First-principles data

Compound, Symmetry, Case, Method, Remark, Result
rutile GeO2, P42/mnm, "Hg on Ge's site, charge +1, spin 1/2, about D2h symmetry, nucleus: Ge with 6 O at 1.83 to 1.91 Å, 3.5 Å from the atom with the most spin, mean of 4 alike", PBEsol on HSE06 geometries, -, ⁷³Ge quadrupolar coupling constant 24.9 MHz; site spin magnetisation (Voronoi-cell integration) 0.002 electrons
alpha-aluminum oxide, -, "Hf(Al)-Ge(Al) associate, charge +1, spin 1/2, about C3 symmetry, nucleus: Ge with 3 O at 1.83 Å, part of the defect and with the most spin", DD-PBE0 on HSE06 geometries, this charge is never the stable one, ⁷³Ge quadrupolar coupling constant 16.5 MHz; site spin magnetisation (Voronoi-cell integration) 0.408 electrons
C-type yttria, -, "Hf(Y)-Ge(Y) associate, charge -1, spin 1/2, on the Y site with 6 O at a mean 2.28 Å and the Y site with 6 O at a mean 2.28 Å, about C1 symmetry, nucleus: Ge with 2 O at 1.91 to 1.95 Å, part of the defect and with the most spin", HSE, -, ⁷³Ge quadrupolar coupling constant 47.3 MHz; EFG asymmetry parameter η 0.83; site spin magnetisation (Voronoi-cell integration) 0.544 electrons; net s-electron spin within the atom's projector augmented-wave sphere 0.025 electrons; p-orbital spin population in the atom's PAW sphere 0.258 electrons; d-orbital spin population in the atom's PAW sphere 0.002 electrons